Crystal	System	Method	Remark	Result
gaseous SnMe2(CF3)	name: dimethyl(trifluoromethyl)tin	binary-encounter-Bethe (BEB) theory on G0W0 levels//ωB97X-D3(BJ)	not checked against measurements	total electron ionization cross section at 10 eV 0.211 Å²; total electron ionization cross section at 12 eV 0.712 Å²; total electron ionization cross section at 15 eV 1.74 Å²; total electron ionization cross section at 20 eV 4.76 Å²; total electron ionization cross section at 30 eV 9.58 Å²; total electron ionization cross section at 50 eV 13.8 Å²
h-BN-like GaN with 33.3% Lu substitution on the cation sublattice, layers constrained to be planar	epitaxially strained to the (0001) plane of the wurtzite phase at 0% biaxial strain, single Ga$_{32}$Lu$_{16}$N$_{48}$ SQS	LDA	not checked against measurements	energy above the wurtzite film 338.2 meV per formula unit
hydroxylated m-ZrO$_{2}$(001) at a bridging OH coverage of 7.5 nm⁻²	C atom (in C8H24N4Ta; bonded to 3 H and N; one of 8 alike) of the adsorbed product of the step O-H* + Ta(NMe2)5 → O-Ta(NMe2)4* + HNMe2, surface coverage 0.93 nm⁻²	r²SCAN on r²SCAN+rVV10 geometries	the product may have lower forms	C Bader charge (ground state) 0.42 e; final-state Bader charge of C, including the core-hole charge -0.75 e; number of electrons gained by the adsorbate on core-hole formation from Bader analysis, which overestimates the charge transfer 0.14; spread of initial-state C 1s binding-energy shifts over like sites (maximum minus minimum) 0.49 eV
rhombohedral Bi$_{2}$Te$_{3}$	Au$_{i}$	DD-RSH-CAM	a charge may not be stable; a lower state may be missing; a further charge may be stable; this method missed its lab check	most positive thermodynamically stable charge state 1 e; lowest stable charge state -1 e